Compound  Space group  System  Method  Remark  Vacuum work function [eV]
monoclinic ordered TiSi₀.₅Ge₁.₅ (1 0 0) surface  C2  6.5-Å-thick slab  DFT (LDA)  -  4.4
LaAg2  Imma  (110) surface, 6.0 Å film  r²SCAN+SOC  -  3.3
B2 ScAg (1 1 0) surface  -  14.4-Å-thick slab  r²SCAN+rVV10  -  3.8
arsenopyrite (FeAsS)  -  (0 0 1) slab, 10.5-Å-thick slab  DFT-PBE  doubtful  4.6
1T-PtSe2  P-3m1  sheet, 4 layers  DFT (LDA)  -  5.0
tetragonal AuCuFe₂Bi₂ (0 0 1) surface  P4̄m2  7.6-Å-thick slab  DFT-PBEsol  -  3.8
tetragonal RuNi (1 1 0) surface  P4/mmm  16.5-Å-thick slab  DFT-PBE  -  4.9
monoclinic CoGe (1 1 0) surface  C2/m  7.1-Å-thick slab  RPBE  -  4.4
C40 TaGe₂ (0001) surface  -  4.5-Å-thick slab  DFT-PBE  -  4.3
Zr2TiN3  I4/mmm  (001) surface, 13.5 Å film  r²SCAN+rVV10  -  2.1
NiAs-type VP  P63/mmc  (10-10) surface, 8.0 Å film  DFT-PBEsol  -  4.8
ordered Hf₀.₅Ti₀.₅Te₂  -  2D form  r²SCAN+D3(BJ)  -  4.8
rhombohedral TlIn (112̄0) surface  R3̄m  7.0-Å-thick slab  DFT-r2SCAN  -  3.8
hexagonal TaMoN₂ (112̄0) surface  P6₃/mmc  4.4-Å-thick slab  rev-vdW-DF2  -  4.2
rhombohedral CaGa₂As₂ (112̄0) surface  R3̄m  6.1-Å-thick slab  DFT-PBEsol  doubtful  4.0
hexagonal AlCu (112̄0) surface  P6̄m2  4.1-Å-thick slab  DFT-PBEsol  -  4.4